r2SCAN+SOC gives SnIn$_{2}$STe$_{2}$ (P3m1, No. 156) (same cell size and shape as In$_{2}$GeSTe$_{2}$) a computed VBM–CBM gap of 0.0 eV.